Calculated properties

With PBE, we obtain for MnAuAl$_4$ [I422] a mean atomic volume of 16.4 Å³ per atom.
With PBE+D3(BJ), we obtain for K3SI [R3] a frequency of the lowest Γ-point optical mode (negative values denote imaginary frequencies) of 30.60 cm-1.